DFT results

HSE06 gives K2AuAsS4 (space group P2_1/m, #11) a computed largest energy gap near the Fermi level of 1.921 eV and a computed energy separation between the highest filled and lowest empty states of 1.921 eV. HSE12 predicts that the (100) face of CuIn2PSe2 (space group I-4m2, #119) (t_film = 10.3 Å) has an E_vac − E_CBM of 4.3 eV. r²SCAN gives a neutral Vac_Hf center (site 1 of 2) in Hf4AuZnC2 (space group P-6m2, #187) (vs. pure elements, 32 atoms/cell) a formation enthalpy of 4.8 eV. optB88-vdW gives Ag2CuInSe4 (space group I-42m, #121) (remark: doubtful: it includes the strain energy of another functional's geometry) a ΔE_f of -0.2 eV per atom.